First-principles data

Ba2Cu2Cr2TeS5 (Pm) was studied in SCAN+rVV10 (remark: doubtful: it includes the strain energy of another functional's geometry), where its formation energy equals -1.23 eV per atom.
Within PET-OMat-S (machine-learned potential), Ta3TiC2Pb2 (P3m1, no. 156) is found to have a formation energy of -0.32 eV per atom.
Within HSE06, V7Ir (Im-3m, no. 229) is found to have a formation energy of -0.34 eV per atom.
Na2GaH5 (P4/mmm, no. 123) was studied in PBEsol, where its formation energy equals -0.02 eV per atom.
Within PBEsol, Ga2AlPSe3 (Cm, no. 8) is found to have a formation energy of -0.58 eV per atom.
Within HSE06, La2Pt4Al3Si (P-4m2, no. 115) (remark: doubtful: it includes the strain energy of another functional's geometry) is found to have a formation energy of -1.26 eV per atom.
Ca2CdSb2 (Cmc21, no. 36) was studied in r²SCAN, where its formation energy equals -0.96 eV per atom.
Co2Ni3 (C2/m, no. 12) was studied in MS0 (remark: doubtful: it includes the strain energy of another functional's geometry), where its formation energy equals -0.06 eV per atom.
SrCu3InS4 (Ama2, no. 40) was studied in PBEsol, where its formation energy equals -0.75 eV per atom.
Within r2SCAN+SOC, Pt3Ag5 (Cmmm, no. 65) (remark: doubtful: it includes the strain energy of another functional's geometry) is found to have a formation energy of 0.02 eV per atom.
Within PET-OMat-S (machine-learned potential), GaAl2BN4 (Imm2) is found to have a formation energy of -0.68 eV per atom.
Within r²SCAN, Ba4SbTe2I (P2) is found to have a formation energy of -1.92 eV per atom.
CoGeSi (P63/mmc, no. 194) was studied in MACE-MPA-0 (machine-learned potential), where its formation energy equals 0.20 eV per atom.
Within r²SCAN, ordered SrZr0.5Hf0.5O3 (C2/m, no. 12) is found to have a formation energy of -3.62 eV per atom.
Pt7Ni (Fm-3m, no. 225) was studied in HSE06 (remark: doubtful: the run may have ended in a false, metastable or unconverged electronic or spin state), where its formation energy equals -0.11 eV per atom.
Zr4Ti2VBi (Amm2) was studied in SOGGA11 (remark: doubtful: it includes the strain energy of another functional's geometry), where its formation energy equals -0.07 eV per atom.